Calculated properties

| Crystal | System | Functional | Remark | Result |
|---|---|---|---|---|
| gaseous IrS⁺ | quintet, cation of: iridium monosulfide | ωB97X-D3(BJ) | - | zero-point energy correction 0.032 eV; vibrational wavenumber in the harmonic approximation 519 cm^-1 |
| α-cristobalite SiO2(101) with 4.9 single silanols per nm² | band of the symmetric C-H stretch of CH2 bonded to two C (one mode per cell) at the reacting site after the step O-H* + Si(nPr)(OMe)3 → O-Si(nPr)(OMe)2* + MeOH, 1.6 nm² cell | DFT (PBEsol) | not checked against measurements; the product may have lower forms | per-cell infrared absorption intensity for light polarized normal to the surface 2.1 km/mol |